First-principles data

| formula | symmetry | system | theory | remark | result |
|---|---|---|---|---|---|
| alpha-GaN | - | ($\mathrm{Va_{N}}$ + $\mathrm{Fe_{Ga}}$) complex, spin magnetic moments of 4 and 5 μB in charge states +2 and +1, respectively | DD-r2SCAN | such values missed their lab check | vertical emission energy if radiative (electron capture at charge +2) 1.73 eV; vertical photoionization energy (electron release from charge +1) 3.63 eV; vertical emission energy if radiative (hole capture at charge +1) 0.06 eV; vertical photoionization energy (hole release from charge +2) 1.96 eV |
| zinc-blende GaP | F-43m | Rh on Ga's site, net spin 1 μB at charge +1 and 0 μB at charge 0 | DD-r2SCAN | the spin is unsure; a lower electronic state was found; such values missed their lab check | vertical emission energy if radiative (electron capture at charge +1) 1.50 eV; vertical photoionization energy (electron release from charge 0) 2.02 eV; vertical emission energy if radiative (hole capture at charge 0) 0.33 eV; vertical photoionization energy (hole release from charge +1) 0.86 eV |
| zinc-blende GaAs | - | $\mathrm{Ag_{Ga}}$ defect, spin magnetic moments of 1 and 0 μB in charge states -1 and -2, respectively | DFT-r2SCAN | such energies were too low in their lab check | vertical emission energy if radiative (electron capture at charge -1) 0.39 eV; vertical photoionization energy (electron release from charge -2) 0.55 eV; vertical emission energy if radiative (hole capture at charge -2) 0.40 eV; vertical photoionization energy (hole release from charge -1) 0.56 eV |
| Si2N2O | Cmc21 | Cu on Si's site, net spin 3 μB at charge 0 and 2 μB at charge -1 | HISS | such values missed their lab check | vertical emission energy if radiative (electron capture at charge 0) 4.68 eV; vertical photoionization energy (electron release from charge -1) 6.68 eV; vertical emission energy if radiative (hole capture at charge -1) 0.75 eV; vertical photoionization energy (hole release from charge 0) 2.75 eV |
| bixbyite In2O3 | Ia-3 | Ir on In's site, on the In site with 6 O neighbours at a mean 2.18 Å, net spin 3 μB at charge +3 and 2 μB at charge +2 | HISS | such values missed their lab check | vertical emission energy if radiative (electron capture at charge +3) 2.19 eV |
| wurtzite ZnO | - | $\mathrm{Ru_{Zn}}$ defect, spin magnetic moments of 1 and 0 μB in charge states +3 and +2, respectively | HISS | such values missed their lab check | vertical emission energy if radiative (electron capture at charge +3) 2.02 eV; vertical photoionization energy (hole release from charge +3) 1.44 eV |
| tetragonal SrTiO$_3$ | - | $\mathrm{Pd_{Ti}}$ defect, spin magnetic moments of 1 and 2 μB in charge states -1 and -2, respectively | HISS | depends on the cell's size; may include a distortion of the host itself; such values missed their lab check | vertical emission energy if radiative (electron capture at charge -1) 0.11 eV; vertical photoionization energy (electron release from charge -2) 2.82 eV; vertical emission energy if radiative (hole capture at charge -2) 1.24 eV; vertical photoionization energy (hole release from charge -1) 3.94 eV |
| InGaZnO4 | P2/m | Zn on Ga's site next to a vacancy of Ga, with its cations ordered, net spin 2 μB at charge 0 and 1 μB at charge -1 | DD-r2SCAN | such values missed their lab check | vertical emission energy if radiative (electron capture at charge 0) 0.10 eV; vertical photoionization energy (electron release from charge -1) 3.46 eV; vertical emission energy if radiative (hole capture at charge -1) 0.62 eV; vertical photoionization energy (hole release from charge 0) 3.98 eV |
| diamond cubic Si | - | ($\mathrm{F_{i}}$ + $\mathrm{Zn_{Si}}$) complex, spin magnetic moments of 2 and 1 μB in charge states +1 and 0, respectively | HISS | the spin is unsure; such values missed their lab check | vertical emission energy if radiative (electron capture at charge +1) 1.04 eV; vertical photoionization energy (hole release from charge +1) 0.38 eV |
| rutile TiO$_2$ | P4$_2$/mnm, no. 136 | vanadium on the titanium site, spin magnetic moments of 0 and 1 μB in charge states +1 and 0, respectively | DFT-r2SCAN | depends on the cell's size; the host also self-traps holes; such energies were too low in their lab check | vertical emission energy if radiative (hole capture at charge 0) 0.42 eV |
| m-HfO$_2$ | - | ($\mathrm{Va_{O}}$ + $\mathrm{Sr_{Hf}}$) complex, oxygen site having 3 hafnium neighbours, mean distance 2.08 Å, excess of spin-up over spin-down worth 0 μB at charge +2 and 1 μB at charge +1, charge +1 relaxed to a metastable form | DD-r2SCAN | one charge is never the lowest (negative U); the host also self-traps holes; such values missed their lab check | vertical emission energy if radiative (hole capture at charge +1) 2.91 eV; vertical photoionization energy (hole release from charge +2) 5.62 eV |
| HfZrO4 | Pc | S on O's site, on the O site with 2 Hf + 1 Zr neighbours at a mean 2.11 Å, net spin 1 μB at charge +1 and 0 μB at charge 0 | DFT-HSE06 | one charge is never the lowest (negative U); such energies were too low in their lab check | vertical emission energy if radiative (electron capture at charge +1) 3.09 eV; vertical photoionization energy (electron release from charge 0) 5.01 eV |
| α-quartz SiO$_2$ | - | ($\mathrm{Zr_{Si}}$ + $\mathrm{As_{Si}}$) complex, spin magnetic moments of 1 and 0 μB in charge states 0 and -1, respectively | DD-r2SCAN | one charge is never the lowest (negative U); such values missed their lab check | vertical emission energy if radiative (electron capture at charge 0) 2.75 eV; vertical photoionization energy (electron release from charge -1) 7.15 eV; vertical emission energy if radiative (hole capture at charge -1) 3.43 eV; vertical photoionization energy (hole release from charge 0) 7.83 eV |
| α-Al$_2$O$_3$ | - | $\mathrm{Pt_{Al}}$ defect, spin magnetic moments of 0 and 1 μB in charge states +1 and 0, respectively | DFT-HSE06 | such energies were too low in their lab check | vertical emission energy if radiative (electron capture at charge +1) 2.35 eV; vertical photoionization energy (electron release from charge 0) 5.63 eV; vertical emission energy if radiative (hole capture at charge 0) 2.49 eV; vertical photoionization energy (hole release from charge +1) 5.76 eV |
| zircon-type HfSiO$_4$ | - | $\mathrm{Mn_{Hf}}$ defect, spin magnetic moments of 4 and 5 μB in charge states -1 and -2, respectively | DFT-HSE06 | such energies were too low in their lab check | vertical emission energy if radiative (electron capture at charge -1) 2.88 eV; vertical photoionization energy (electron release from charge -2) 5.50 eV; vertical emission energy if radiative (hole capture at charge -2) 1.74 eV; vertical photoionization energy (hole release from charge -1) 4.37 eV |
| baddeleyite (ZrO$_2$) | - | $\mathrm{C_{O}}$ defect, oxygen site having 4 zirconium neighbours, mean distance 2.21 Å, excess of spin-up over spin-down worth 0 μB at charge 0 and 1 μB at charge -1, charge 0 relaxed to a metastable form | DFT-r2SCAN | one charge is never the lowest (negative U); a lower electronic state was found; the host also self-traps holes; such energies were too low in their lab check | vertical emission energy if radiative (hole capture at charge -1) 0.22 eV |
| wurtzite BeO | P63mc | vacancy of O, net spin 1 μB at charge +1 and 0 μB at charge 0 | DFT-HSE06 | such energies were too low in their lab check | vertical emission energy if radiative (electron capture at charge +1) 3.63 eV; vertical photoionization energy (electron release from charge 0) 7.36 eV; vertical emission energy if radiative (hole capture at charge 0) 2.20 eV; vertical photoionization energy (hole release from charge +1) 5.93 eV |
| 4H-SiC | P6$_3$mc, no. 186 | ($\mathrm{Va_{Si}}$ + $\mathrm{Mg_{Si}}$) complex, kk configuration on Si sites, total magnetic moment 1 μ_B for q = +1 and 0 μ_B for q = 0 | HISS | the spin is unsure; may be a broken-symmetry spin state; the same atoms are lower as another defect; such values missed their lab check | vertical emission energy if radiative (electron capture at charge +1) 2.59 eV; vertical photoionization energy (electron release from charge 0) 3.57 eV; vertical emission energy if radiative (hole capture at charge 0) 0.11 eV; vertical photoionization energy (hole release from charge +1) 1.09 eV |
| β-Si$_3$N$_4$ | P6$_3$/m, no. 176 | ($\mathrm{H_{i}}$ + $\mathrm{Va_{N}}$) complex, nitrogen site having 3 silicon neighbours, mean distance 1.74 Å, excess of spin-up over spin-down worth 1 μB at charge -1 and 0 μB at charge -2, charge -1 relaxed to a metastable form | DD-r2SCAN | one charge is never the lowest (negative U); such values missed their lab check | vertical emission energy if radiative (electron capture at charge -1) 1.84 eV; vertical photoionization energy (electron release from charge -2) 4.02 eV; vertical emission energy if radiative (hole capture at charge -2) 2.93 eV; vertical photoionization energy (hole release from charge -1) 5.11 eV |
| argutite (GeO$_2$) | - | $\mathrm{Ru_{Ge}}$ defect, spin magnetic moments of 3 and 2 μB in charge states +1 and 0, respectively | HISS | such values missed their lab check | vertical emission energy if radiative (electron capture at charge +1) 3.01 eV; vertical photoionization energy (electron release from charge 0) 4.58 eV; vertical emission energy if radiative (hole capture at charge 0) 0.46 eV; vertical photoionization energy (hole release from charge +1) 2.03 eV |
| diamond (C) | - | $\mathrm{Cl_{C}}$ defect, spin magnetic moments of 2 and 3 μB in charge states +1 and 0, respectively | DD-r2SCAN | the spin is unsure; such values missed their lab check | vertical emission energy if radiative (electron capture at charge +1) 1.99 eV; vertical photoionization energy (electron release from charge 0) 3.60 eV; vertical emission energy if radiative (hole capture at charge 0) 1.99 eV; vertical photoionization energy (hole release from charge +1) 3.59 eV |
| BN | F-43m | Fe on B's site, net spin 5 μB at charge 0 and 4 μB at charge -1 | HISS | such values missed their lab check | vertical emission energy if radiative (electron capture at charge 0) 2.77 eV; vertical photoionization energy (electron release from charge -1) 3.63 eV; vertical emission energy if radiative (hole capture at charge -1) 3.02 eV; vertical photoionization energy (hole release from charge 0) 3.88 eV |
| wurtzite AlN | P6$_3$mc, no. 186 | $\mathrm{Mo_{Al}}$ defect, spin magnetic moments of 2 and 1 μB in charge states +1 and 0, respectively | HISS | the spin is unsure; such values missed their lab check | vertical emission energy if radiative (electron capture at charge +1) 1.64 eV; vertical photoionization energy (electron release from charge 0) 3.24 eV; vertical emission energy if radiative (hole capture at charge 0) 3.38 eV; vertical photoionization energy (hole release from charge +1) 4.98 eV |
| O4 Si1 Zr1 | I4$_1$/amd, no. 141 | $\mathrm{Al_{Si}}$ defect, spin magnetic moments of 1 and 0 μB in charge states 0 and -1, respectively | HISS | the same atoms are lower as another defect; such values missed their lab check | vertical emission energy if radiative (electron capture at charge 0) 4.63 eV; vertical photoionization energy (hole release from charge 0) 2.79 eV |
| tetragonal rutile SnO$_2$ | - | $\mathrm{Fe_{Sn}}$ defect, spin magnetic moments of 4 and 5 μB in charge states 0 and -1, respectively | DD-r2SCAN | such values missed their lab check | vertical emission energy if radiative (electron capture at charge 0) 1.84 eV; vertical photoionization energy (electron release from charge -1) 3.64 eV; vertical emission energy if radiative (hole capture at charge -1) 0.35 eV; vertical photoionization energy (hole release from charge 0) 2.15 eV |
| zinc-blende Si$_{0.5}$Ge$_{0.5}$ | F-43m, no. 216 | ($\mathrm{Va_{Ge}}$ + $\mathrm{Va_{Ge}}$) complex, alloy with ordered site occupancy, spin-only moment 0 μ_B at charge state 0, 1 μ_B at charge state -1 | DFT-HSE06 | the same atoms are lower as another defect; the spin is unsure; may be a broken-symmetry spin state; such energies were too low in their lab check | vertical emission energy if radiative (electron capture at charge 0) 0.51 eV; vertical photoionization energy (electron release from charge -1) 0.86 eV; vertical emission energy if radiative (hole capture at charge -1) 0.23 eV; vertical photoionization energy (hole release from charge 0) 0.58 eV |